Calculated properties

B3LYP-D4/C-PCM with no outer waters predicts that aqueous [Ge(C3H2O4)2(OH)(H2O)]⁻ (octahedral, singlet, ligand bound by 4 carboxyl O; ligand, in any protonation state: malonate) has a shortest bond length from Ge to the ligand's carboxyl O of 1.893 Å, a longest bond length from Ge to the ligand's carboxyl O of 1.912 Å, a bond length from Ge to hydroxide of 1.809 Å and a bond length from Ge to water of 2.064 Å.